Computed values

compound, space group, theory, formation energy [eV/atom], observed
BaGa5Si3, "P4/nmm, No. 129", r²SCAN, -0.12, -
corundum-type O3Rh2, -, r2SCAN+U+rVV10, -0.96, O3Rh2 (phase not stated): formation enthalpy -383 kJ/mol (298 K)
O5V2, "C2/m, No. 12", r2SCAN+rVV10, -2.46, O5V2 (Pmmn): formation enthalpy -373 kcal/mol (298 K)
MgTaSbO6, Pbcn, r2SCAN+rVV10, -2.59, -